First-principles data

At the PBEsol+SOC level, CaYCuSi in F-43m shows a density of states within about 0.2 eV of the Fermi level of 0.423 states/eV per atom and a mean Fermi velocity of 4.248 10⁵ m/s.
At the PBEsol+D3 level, Na2CaCd2Te4 in C2/m shows a mean electron mass of 0.17 electron masses.
At the DFT-HSE06 level, rhenium diboride (ReB2) in R-3m (under biaxial strain of +1.6% in the (10-10) plane) (remark: without LO-TO splitting) shows a top optical phonon of 861 cm⁻¹.
At the DFT-PBEsol level, TlInZnSiTe4 in I222 (+1.5% uniaxial strain along [100]) shows a volume of 28.7 Å³ per atom.